HSE06 ΔSCF on r2SCAN+rVV10 geometries predicts that a C atom (in a molecule with no bond to the surface; bonded to 3 H and C; one of 3 alike) of intact adsorbed dicobalt hexacarbonyl tert-butylacetylene on a-SiO2 with CH3 bonded to surface Si at 4.1 groups/nm² (areal coverage of 0.69 per square nanometer) (remark: not checked against measurements; one small patch, and a learned potential made the glass) has a core-level C 1s binding-energy shift (relative to C bonded to 3 H and C in gaseous CCTBA) of -1.08 eV.